RbBi2F7 (Cm)
functional: r2SCAN+rVV10
density: 6.06 g/cm³
cohesive energy: 3.94 eV/atom

iron iridium boride (FeIr2B) (Pnma, orthorhombic)
functional: r2SCAN meta-GGA
density: 15.83 g/cm³
energy above competing phases: 108 meV/atom
cohesive energy: 6.40 eV/atom
states at Fermi level: 0.56 per eV per atom